(001)-oriented Ge surface, d_slab = 10.0 Å, hydrogen termination by PET-MAD-S 1.6 (machine-learned potential) -> excess energy per unit surface area vs. the bulk and free H2 molecules 0.722 J m-2
(111)-oriented Si surface, d_slab = 9.4 Å, hydrogen termination by LDA -> excess energy per unit surface area vs. the bulk and free H2 molecules 0.010 J m-2
(10-10)-oriented 4H-SiC surface, d_slab = 8.0 Å, hydrogen termination by PBE+D4 (remark: doubtful: it includes the strain energy of another functional's geometry) -> excess energy per unit surface area vs. the bulk and free H2 molecules 0.230 J m-2
(10-10)-oriented ordered Si0.5Ge0.5 surface (P63mc, No. 186), d_slab = 13.6 Å, hydrogen termination by SevenNet-0 (machine-learned potential) -> excess energy per unit surface area vs. the bulk and free H2 molecules 0.044 J m-2